Calculated properties

orthorhombic Cu2SiSeTe2 in Cmc21 was studied in DFT (PBEsol), where its ΔEf equals -0.1 eV atom⁻¹.
Within DFT-LDA, monoclinic Ge2Bi3SbTe8 in Cm (remark: doubtful: it includes the strain energy of another functional's geometry) is found to have a ΔEf of -0.1 eV atom⁻¹.
SrCaCu2Cl8 in I422 was studied in DFT (PBEsol), where its ΔEf equals -1.5 eV atom⁻¹.
Within PET-MAD-S 1.6 (machine-learned potential), Sc4Pb3Ge5 in Cm is found to have a ΔEf of -0.4 eV atom⁻¹.
tetragonal Ni2CuAl3 in P4/mmm was studied in rev-vdW-DF2 (remark: doubtful: it includes the strain energy of another functional's geometry), where its ΔEf equals -0.5 eV atom⁻¹.
Within DFT (PBEsol), rhombohedral CdBiO3 in R3 is found to have a ΔEf of -1.1 eV atom⁻¹.
Within MACE-MPA-0 (machine-learned potential), Ca4Pt3Ag in R-3m is found to have a ΔEf of -0.8 eV atom⁻¹.
Within r2SCAN+D3(BJ)-ATM+SOC, orthorhombic HgZn2SSe2 in Imm2 (remark: doubtful: it includes the strain energy of another functional's geometry) is found to have a ΔEf of -0.7 eV atom⁻¹.
Within r2SCAN+D3(BJ)-ATM, monoclinic W3Mo2S10 in Cm (remark: doubtful: it includes the strain energy of another functional's geometry) is found to have a ΔEf of -1.0 eV atom⁻¹.
Within DFT (PBEsol), rhombohedral Mg2Cd3S3Se2 in R3m is found to have a ΔEf of -0.9 eV atom⁻¹.
tetragonal LaIrSbO in P4/nmm was studied in hybrid DFT (HSE06) (remark: doubtful: it includes the strain energy of another functional's geometry), where its ΔEf equals -1.9 eV atom⁻¹.
Within DFT (r2SCAN), tetragonal FrK2NbO4 in I-42m is found to have a ΔEf of -2.4 eV atom⁻¹.
Within hybrid DFT (HSE06), V2WFe in Fm-3m (remark: doubtful: it includes the strain energy of another functional's geometry) is found to have a ΔEf of 0.2 eV atom⁻¹.
Within PET-OMAD-S (machine-learned potential), rhombohedral MgSc4PdCu2 in R-3m is found to have a ΔEf of -0.3 eV atom⁻¹.
Within BLYP, rhombohedral Pd3B2 in R-3c (remark: doubtful: it includes the strain energy of another functional's geometry) is found to have a ΔEf of 0.0 eV atom⁻¹.
Within rVV10, monoclinic HfZrTi2Se8 in C2/m is found to have a ΔEf of -1.2 eV atom⁻¹.
rhombohedral ScBiSe3 in R3m was studied in vdW-DF2 (remark: doubtful: it includes the strain energy of another functional's geometry), where its ΔEf equals -1.0 eV atom⁻¹.
triclinic Hf4Zr3ScAl12 in P1 was studied in PET-OMat-S (machine-learned potential), where its ΔEf equals -0.5 eV atom⁻¹.
tetragonal AgIn8 in I4/mmm was studied in PET-MAD-S 1.6 (machine-learned potential), where its ΔEf equals 0.0 eV atom⁻¹.
Within SevenNet-0 (machine-learned potential), triclinic FeCo4Ni7 in P-1 is found to have a ΔEf of 0.0 eV atom⁻¹.
Within rVV10, rhombohedral Te2As2S in R-3m is found to have a ΔEf of -0.1 eV atom⁻¹.
Within N12, orthorhombic Ca2Ga2O5 in Ima2 (remark: doubtful: it includes the strain energy of another functional's geometry) is found to have a ΔEf of -2.4 eV atom⁻¹.
tetragonal Sc4TiSb5 in I4/mmm was studied in hybrid DFT (HSE06) (remark: doubtful: it includes the strain energy of another functional's geometry), where its ΔEf equals -1.0 eV atom⁻¹.
orthorhombic Sc6IrCo5 in Cmmm was studied in vdW-DF-cx (remark: doubtful: it includes the strain energy of another functional's geometry), where its ΔEf equals -0.5 eV atom⁻¹.
Within SevenNet-l3i5 (machine-learned potential), orthorhombic CaMgTi4O8 in Amm2 is found to have a ΔEf of -2.9 eV atom⁻¹.
monoclinic MoPdSe4 in P21/c was studied in hybrid DFT (HSE06) (remark: doubtful: a missing or small moment may come from starting with too little spin, or none), where its ΔEf equals -0.3 eV atom⁻¹.
orthorhombic Ta2RuNi5 in Cmmm was studied in SevenNet-l3i5 (machine-learned potential), where its ΔEf equals -0.3 eV atom⁻¹.
Within r2SCAN+D3(BJ), monoclinic V2CrS6 in C2/m is found to have a ΔEf of -1.0 eV atom⁻¹.
TiNbWAl in P4mm was studied in DFT-LDA (remark: doubtful: it includes the strain energy of another functional's geometry), where its ΔEf equals -0.2 eV atom⁻¹.
rhombohedral PdPt3Te8 in R-3 was studied in SCAN (remark: doubtful: it includes the strain energy of another functional's geometry), where its ΔEf equals -0.4 eV atom⁻¹.
TiNiSi-type MnNiGe was studied in N12 (remark: doubtful: it includes the strain energy of another functional's geometry), where its ΔEf equals -0.4 eV atom⁻¹.
Within TM, Y6Al2O in Fm-3m (remark: doubtful: it includes the strain energy of another functional's geometry) is found to have a ΔEf of -0.8 eV atom⁻¹.